formula  symmetry  case  functional  result  lab value
SrZrO3 (strontium zirconate)  Imma  -  GGA-PBEsol  a 5.801 Å; length of lattice vector b 8.145 Å; cell length c 5.821 Å; density 5.477 g/cm^3; mean distance to the closest neighbouring atom 2.170 Å; mean bond length at the Sr site for 5-fold coordination 2.580 Å  SrZrO3 (Pnma): density = 5.45 g/cm³
ordered Hf0.5Ti0.5As0.5P0.5  P-6m2  -  r²SCAN  a 3.639 Å; cell length c 12.18 Å  -
Ba3AlN3  P63/m  -  r²SCAN  a 8.159 Å; cell length c 5.632 Å; density 4.920 g/cm^3; mean distance to the closest neighbouring atom 2.198 Å; shortest interatomic distance 1.842 Å  -
CoSn2 (cobalt distannide)  I4/mcm  Ta_{Sn} center, 1 in 16  r²SCAN  a 6.272 Å; cell length c 5.431 Å; doped-site bond distance d_avg, averaged over the 15 nearest neighbours 3.090 Å; relative change in volume per atom -1.169 %  -
ordered In0.5Ga0.125Al0.375Sb  Fmm2  -  r²SCAN  a 8.985 Å; length of lattice vector b 8.985 Å; cell length c 25.49 Å  -
Ru2Co3  P3m1  Pd_{Co} center (site 4 of 6), 5.56% Pd  GGA-PBEsol  a 2.606 Å; cell length c 20.19 Å; doped-site bond distance d_avg, averaged over the 12 nearest neighbours 2.565 Å; relative change in volume per atom 1.211 %  -
ordered In0.25Ga0.75As0.25Sb0.75  R3m  -  r²SCAN  a 4.333 Å; cell length c 42.61 Å  -
WZ indium arsenide  -  Bi_{In} center, 1 in 18  r²SCAN  a 4.336 Å; cell length c 7.119 Å; doped-site bond distance d_avg, averaged over the 4 nearest neighbours 2.839 Å; relative change in volume per atom 1.782 %  -
ordered Hf0.5Zr0.5Ga  Cc  Pb_{Ga} center (next to 2 Ga, 3 Hf and 4 Zr), 1 in 16  r²SCAN  a 5.470 Å; length of lattice vector b 5.470 Å; cell length c 10.59 Å; doped-site bond distance d_avg, averaged over the 9 nearest neighbours 2.900 Å; relative change in volume per atom 1.686 %  -
Mo2C (dimolybdenum carbide)  P-31m  Ti_{Mo} center, 1 in 18  r²SCAN  a 5.212 Å; cell length c 4.758 Å; doped-site bond distance d_avg, averaged over the 3 nearest neighbours 2.115 Å; relative change in volume per atom -0.025 %  -
Ni3Cu4  C2/m  -  GGA-PBEsol  a 8.263 Å; length of lattice vector b 2.479 Å; cell length c 7.458 Å; density 9.402 g/cm^3; mean distance to the closest neighbouring atom 2.459 Å; interaxial angle β in the conventional cell 95.89 deg  -
Sr2Pd3InSn4  P-4m2  -  r²SCAN  a 4.549 Å; cell length c 11.69 Å  -
Cu2CdSnTe4  I-42m  Cr_{Cu} center, 1 in 8  GGA-PBEsol  a 6.225 Å; cell length c 12.32 Å; doped-site bond distance d_avg, averaged over the 4 nearest neighbours 2.663 Å; relative change in volume per atom 1.350 %  -
CaF2-type platinum dialuminide  -  Mo_{Pt} center, 1 in 16  r²SCAN  a 5.914 Å; doped-site bond distance d_avg, averaged over the 8 nearest neighbours 2.602 Å; relative change in volume per atom 0.500 %  -
Na2BSO4F3  P-1  Pb_{Na} center (next to 3 F and 3 O), 1 in 8  GGA-PBEsol  a 6.911 Å; length of lattice vector b 6.788 Å; cell length c 6.721 Å; doped-site bond distance d_avg, averaged over the 6 nearest neighbours 2.734 Å; relative change in volume per atom 9.320 %  -
ordered Mg0.5Zn0.5S  P3m1  -  GGA-PBEsol  a 3.892 Å; cell length c 6.363 Å; density 3.060 g/cm^3; mean distance to the closest neighbouring atom 2.353 Å; mean bond length at the Mg site for 4-fold coordination 2.416 Å  -